NaHgSbO4 in #82; r²SCAN; ΔE_f -1.12 eV per atom
NiAs-type AuSn, uniaxial strain ∥ [11-20]: +0.5%; PBEsol (remark: doubtful: the k-mesh, or the interpolation on it, may be too coarse; without LO-TO splitting); maximum zone-center phonon frequency (no LO-TO splitting) 162 cm-1
CaCO3 in #155; HSE06+BSE; binding energy E_b of the lowest-energy direct exciton 3.320 eV; E_X (lowest bright state) 5.656 eV; refractive index at λ = 589 nm from the Bethe–Salpeter equation 1.736 [experimental value: CaCO3 (calcite): refractive index 1.658 (at 589 nm, one index of a birefringent crystal)]
Sc2RuCu2 in #139; r²SCAN; ΔE_f -0.45 eV per atom